{"compound": "gaseous CHBr3⁻", "system": "doublet, anion of: tribromomethane", "method": "ωB97X-D3(BJ)", "C–H distance [Å]": 1.080, "shortest center-to-ligand C-Br distance [Å]": 1.902, "max. central atom-ligand distance d(C-Br) [Å]": 2.712, "θ_min(Br–C–Br) [degrees]": 114, "largest angle subtended at C by two Br atoms [degrees]": 115, "Br-C-H bond angle (min.) [degrees]": 90}
{"compound": "monoclinic HfO2", "space_group": "P2_1/c", "system": "Mo_i, charge -1, spin 1/2, about C1 symmetry, nucleus: Hf with 7 O at 2.12 to 2.27 Å and 1 Mo at 2.53 Å, 2.53 Å from the atom with the most spin", "method": "DD-PBE0 on HSE06 geometries", "remark": "hardly checked against measurements for such a metal; the isotropic part lacks core polarization", "isotropic hyperfine coupling constant of ¹⁷⁷Hf [MHz]": 8.18, "axial hyperfine constant b of hafnium-177 with A∥ = a + 2b [MHz]": -0.64}
{"compound": "SiO2/Si(001)", "system": "Si atom (bonded to 1 F at 1.58 Å and 3 O at 1.60 to 1.62 Å; bonded to the added F; 3.2 Å into the amorphous SiO2 from the interface) at a Si dangling bond (backed by three O) with added F (charge 0; 2.9 Å into the amorphous SiO2 from the interface) in a stack", "method": "PBEsol ΔSCF on HSE06 geometries", "remark": "atoms' shifts narrowly missed their lab check; one small model of the interface; the frozen core made Si's shifts 12% too large in test molecules; includes this model's interface dipole", "Si 2p core-level shift relative to the mean binding energy inside defect-free Si [eV]": 4.05, "initial-state component of the Si 2p binding-energy shift, referenced to the average peak position inside the pristine silicon [eV]": 1.71, "final-state relaxation part of the Si 2p chemical shift vs. the average line inside defect-free silicon [eV]": 2.34}
{"compound": "Si(100)-(2×1) with two H per dimer, one on each dimer atom", "system": "reaction Si3H8 → SiH(SiH3)2* + H* (opening one of the surface's Si-Si bonds), 1.18 nm² supercell", "method": "HSE06-D3(BJ)//r2SCAN+rVV10", "remark": "r2SCAN+rVV10 missed its lab check on barriers", "activation barrier from the adsorbed state [eV]": 2.28, "saddle-point energy relative to the isolated reactants [eV]": 1.62}
{"compound": "Cl at the Cu Σ3 (111)[1-10] symmetric tilt GB (fcc)", "system": "solute coverage of one atom per 0.66 nm²", "method": "r2SCAN meta-GGA", "remark": "only its sign was checked against measurements", "Rice-Wang strengthening energy per solute atom (positive = strengthening, negative = embrittling), solute in its most stable site on either fracture surface [eV]": -3.82, "solute-induced change in work of separation, with the solute at its most stable site on either fracture surface [J/m^2]": -0.92}
{"compound": "bond scission in a free AlH(NCO) molecule to form AlH and NCO", "method": "r2SCAN-D4//ωB97X-D3(BJ)", "remark": "not checked against measurements", "0 K bond dissociation energy [eV]": 4.06}
{"compound": "methylated amorphous SiO2 (a model of SiOCH), with 2.8 Si-CH3 and 1.4 OH per nm²", "system": "H2 adsorbed on a full inhibitor layer of CF3COOH (bound by CF3COOH + OH* → C2O2F3* + H2O; 0.7 per nm²), 1.45 nm² cell", "method": "ωB97M-V//r2SCAN+rVV10", "remark": "r2SCAN+rVV10 missed its lab check on layers' densities and losses; one patch of a glass that a learned potential made; the slab may have a lower form", "molecular adsorption energy (negative if bound) [eV]": -0.10}
{"compound": "diamond (C)", "system": "La_C, at the chemical-potential limit giving the lowest formation energy, Δμ(La) = -1.17 eV, Δμ(C) = 0.12 eV (elemental references)", "method": "r2SCAN with HSE06 band edges", "remark": "not converged with the cell's size; the defect may not keep this charge in a larger cell; an unsure finite-size correction; not checked against measurements", "defect formation energy at the valence band maximum (q = +3) [eV]": 20.15}
{"compound": "4H-SiC", "system": "H_i-P_C associate, 4H polytype, charge +1, spin 1/2, on the hexagonal site of C, about Cs symmetry, nucleus: Si with 4 C at 1.87 to 1.89 Å, 4.08 Å from the atom with the most spin, mean of 2 alike", "method": "DD-PBE0 on HSE06 geometries", "remark": "this charge is never the stable one; the isotropic part lacks core polarization", "²⁹Si a_iso [MHz]": -15.7, "anisotropic part b of the silicon-29 hyperfine interaction (where A∥ = a + 2b) [MHz]": -1.63}
{"compound": "solid Tl(Me)3", "system": "molecular crystal, space group P-1", "method": "rev-vdW-DF2", "mean distance between bonded thallium and carbon atoms [Å]": 2.255, "minimum intermolecular C–H distance [Å]": 2.63, "min. intermol. H-H dist. [Å]": 2.26, "min. intermol. C-C dist. [Å]": 3.62, "minimum intermolecular Tl–C distance [Å]": 3.16}
{"compound": "gas-phase dissociative ionization e⁻ + CoH(chd) → Co(chd) + H⁺ + 2 e⁻", "system": "chd: 1,3-cyclohexadiene", "method": "PBE0-D3(BJ)//ωB97X-D3(BJ)", "remark": "not checked against measurements; a ground state's spin is unsure", "thermochemical reaction threshold ΔE(0 K) [eV]": 16.65}
{"compound": "oxygen vacancy occupied by one hydrogen atom in low-density amorphous InGaZnO4 (ρ = 5.24 g/cm³)", "system": "mean over 3 sites with 1 In + 1 Ga + 1 Zn around the site", "method": "HSE06 hybrid DFT", "remark": "a learned potential made the glass; not checked against measurements", "reaction energy per H for filling the vacancy from H2 gas (negative = favorable), charge state 0 when empty and +1 when filled, Fermi level at the CBM [eV]": 0.08}
{"compound": "one Mo atom adsorbed on the Ta-terminated side of a clean θ-TaN(0001) slab", "method": "transition-state theory on RPBE with rev-vdW-DF2's prefactor", "remark": "the same calculation in r2SCAN+rVV10 missed its lab check on barriers", "k_hop per path along the easiest direction (T = 25 °C) [s⁻¹]": 4.7e+07, "k_hop per path along the easiest direction (T = 100 °C) [s⁻¹]": 4.1e+08, "k_hop per path along the easiest direction (T = 250 °C) [s⁻¹]": 4.9e+09, "k_hop per path along the easiest direction (T = 400 °C) [s⁻¹]": 1.9e+10}
{"compound": "gaseous [(CuF)2]⁻", "system": "doublet, anion of: copper monofluoride dimer", "method": "ωB97X-D3(BJ)", "lowest Hirshfeld partial charge on any Cu atom [e]": -0.23, "highest Hirshfeld charge on any Cu atom [e]": 0.17, "lowest Hirshfeld partial charge on any F atom [e]": -0.53, "highest Hirshfeld charge on any F atom [e]": -0.41, "lowest Hirshfeld spin population on a single Cu atom": 0.06, "most positive spin population of an individual copper atom from Hirshfeld analysis": 0.89}
{"compound": "bare, unpassivated (100) TiN", "system": "N atom (bonded to 2 C and Hf, and to Ti of the surface; N-C 1.47 Å, N-Hf 2.16 Å, N-surface Ti 2.29 Å) of intact adsorbed HfCp(NMe2)3, adsorbed at an areal density of 0.86/nm²", "method": "r2SCAN+rVV10", "perpendicular height above the outermost heavy atom of the adsorbate-free substrate [Å]": 2.2}
{"compound": "third transition state in the aqueous cleavage of the Si-Si bond of SiH2(SiH3)-SiH3 (a cluster model of silicon) by OH⁻", "system": "3 further explicit waters, etchant at 1 mol/L, associative path; at this point: H transfer", "method": "B3LYP-D4/C-PCM", "Si–Si distance to the leaving group [Å]": 4.117, "magnitude of the imaginary wavenumber [cm-1]": 866}
{"compound": "H3O⁺-assisted Si–O scission of Si(NH2)3-OSiH3 (SiON cluster model) by HF in water", "system": "associative route in 1 M pre-associated etchant with 3 extra explicit solvent waters, an alternative to the lowest-lying route located", "method": "ωB97M-V/C-PCM//B3LYP-D4", "remark": "this method missed its lab check", "overall free-energy barrier ΔG‡ (25 °C, largest climb from the reactants or any earlier minimum) [kJ/mol]": 102.7}
{"compound": "Rh(CH2CHCH2)(CO)2_ads on rhodium (211)", "method": "optB88-vdW//rev-vdW-DF2", "remark": "the same calculation in rev-vdW-DF2 missed its lab check on binding energies", "harmonic free energy of adsorption at 10 Pa and 200 °C [eV]": -2.78, "harmonic free energy of adsorption at 10 Pa and 300 °C [eV]": -2.49, "harmonic free energy of adsorption at 10 Pa and 400 °C [eV]": -2.20}
{"compound": "monoclinic ZrO2", "space_group": "P21/c", "system": "Mg on Zr's site, in its lowest form at each charge", "method": "HSE06 hybrid DFT", "remark": "not checked against measurements", "E_f(strained) − E_f(unstrained) for q = -2 at E_F = E_VBM, hydrostatic ΔV/V_0 = -1.5% [meV]": 30, "E_f(strained) − E_f(unstrained) for q = -2 at E_F = E_VBM, hydrostatic ΔV/V_0 = +1.5% [meV]": -2, "formation enthalpy change of the defect in charge state -2 with -2% equibiaxial strain in the (001) plane, Fermi energy at the valence-band edge [meV]": 195, "formation enthalpy change of the defect in charge state -2 with +2% equibiaxial strain in the (001) plane, Fermi energy at the valence-band edge [meV]": -125, "strain-induced shift in formation energy for charge state q = -2 with E_F at the valence band maximum, uniaxial stress along [100], ε = -1% [meV]": 76, "strain-induced shift in formation energy for charge state q = -2 with E_F at the valence band maximum, uniaxial stress along [100], ε = +1% [meV]": -74}
{"compound": "cubic Ir", "space_group": "Fm-3m", "system": "free-standing (100) nanofilm (thickness 0.77 nm), slab of 4 atomic layers, ordered F adlayer (6.7 atoms/nm²) on the top surface", "method": "RPBE on rescaled r2SCAN geometries", "remark": "not checked against measurements", "adsorption energy per F atom relative to ½ F2 (negative = bound, no ZPE) [eV]": -2.41}
{"compound": "amorphous InGaO_x (In/Ga = 1/5)", "system": "O atom (bonded to 2 In and 1 Ga; 2.65 Å from the defect) at an O vacancy (charge +2; the missing O was bonded to 3 Ga; nearest metals Ga at 2.0 Å, Ga at 2.2 Å, Ga at 2.3 Å, Ga at 3.2 Å and Ga at 3.9 Å)", "method": "r2SCAN meta-GGA", "remark": "not checked against measurements; a learned potential made the glass; without the cell's charged background, about 0.2 eV higher per unit of positive charge; with the core hole its sign may differ", "initial-state oxygen 1s core-electron binding energy minus its mean value in the film without defects [eV]": 0.22, "ΔE_B(O 1s, initial state) with respect to the same site in the defect-free cell [eV]": 0.34}
{"compound": "gas-phase dissociative ionization e⁻ + GaMe2(OCH2CF3) → GaMe(OCH2CF3) + CH3⁺ + 2 e⁻", "method": "r2SCAN-D4//ωB97X-D3(BJ)", "remark": "not checked against measurements", "thermochemical reaction threshold ΔE(0 K) [eV]": 13.12}
{"compound": "zircon-type HfSiO4", "system": "S_O", "method": "r2SCAN meta-GGA", "d_min(S–Si), q = -2 [Å]": 2.34, "Δr(S) from the lattice site, q = -2 [Å]": 0.25}
{"compound": "cyclo[C(CH2CH3)CH2CH2CH2CH]* on Ru(10-15)", "method": "rev-vdW-DF2", "remark": "this method missed its lab check on binding energies", "harmonic free energy of adsorption at 10 Pa and 200 °C [eV]": -0.83, "harmonic free energy of adsorption at 10 Pa and 300 °C [eV]": -0.54, "harmonic free energy of adsorption at 10 Pa and 400 °C [eV]": -0.25}
{"compound": "wurtzite GaN with Zn on 25% of the cation sites and W on 8.33% of the cation sites", "system": "stress-free, one quasi-random Ga32Zn12W4N48 cell, single domain", "method": "HSE06 hybrid DFT", "remark": "the same calculation in r2SCAN+rVV10 missed its lab check", "piezoelectric coefficient d33 [pm/V]": 2.7, "piezoelectric coefficient d31 [pm/V]": -1.2, "piezoelectric coefficient d15 [pm/V]": -2.3, "d33,f with in-plane substrate clamping, along c [pm/V]": 2.00}
{"compound": "gas-phase dissociative ionization e⁻ + Si(vinyl)Cl2 → Si(vinyl)Cl + Cl⁺ + 2 e⁻", "method": "PBE0-D3(BJ)//ωB97X-D3(BJ)", "remark": "not checked against measurements", "thermochemical reaction threshold ΔE(0 K) [eV]": 16.37}
{"compound": "HCl adsorbed on the Mo(110) surface precovered with 5.3 × 10^14 Cl atoms/cm²", "system": "surface cell area 1.12 nm²", "method": "rev-vdW-DF2", "remark": "an adsorbed state may be short-lived", "Bader net charge Q_ads [e]": -0.05, "work function change upon adsorption, ΔΦ [eV]": -0.08, "top harmonic vibrational frequency of the adsorbed species [cm-1]": 1888}
{"compound": "gas-phase dissociative ionization e⁻ + SiI(NMe2) → SiI + NMe2⁺ + 2 e⁻", "method": "ωB97M-V//ωB97X-D3(BJ)", "remark": "not checked against measurements; a ground state's spin is unsure; the ion is taken intact, though it has a lower isomer", "thermochemical reaction threshold ΔE(0 K) [eV]": 12.78}
{"compound": "product complex of the gas-phase protolysis Rh(cod)Cp + N2H4 → Rh(NH2NH)(cod) + CpH", "system": "singlet; cod: 1,5-cyclooctadiene", "method": "ωB97X-D3(BJ)", "r_H–C (bond formed during the reaction) [Å]": 1.10, "H–C Mayer BO (bond made in the reaction)": 0.91}
{"compound": "bcc W(110) surface with randomly deposited N at a coverage of 7.9 atoms/nm² after annealing", "system": "mean of 2 realizations, slab cross-section 114 Å²", "method": "LAK + Boltzmann transport", "remark": "the same calculation in r2SCAN missed its lab check", "diffuse scattering fraction 1 - p (0 for specular scattering)": 0.589, "current-direction-averaged slope of film resistivity versus inverse thickness per surface, thick-film limit [μΩ cm nm]": 9.61, "one surface's contribution to (ρ − ρ_0)d in a thick film with current along [001] [μΩ cm nm]": 13.50, "one surface's contribution to (ρ − ρ_0)d in a thick film with current along [1-10] [μΩ cm nm]": 5.69}
{"compound": "gas-phase dissociative ionization e⁻ + AlMeI2 → AlMeI + I⁺ + 2 e⁻", "method": "PBE0-D3(BJ)//ωB97X-D3(BJ)", "remark": "not checked against measurements", "thermochemical reaction threshold ΔE(0 K) [eV]": 13.85}
{"compound": "the gas-phase ligand exchange SiH2Cl2 + Al(N(CH3)2)3 → SiHCl2N(CH3)2 + AlH(N(CH3)2)2", "method": "PW6B95-D3(BJ)//ωB97X-D3(BJ)", "remark": "not checked against measurements; a lower saddle may exist", "singlet TS enthalpy at 298 K with respect to the isolated reactants (step 1 of 2) [kJ/mol]": -11.7}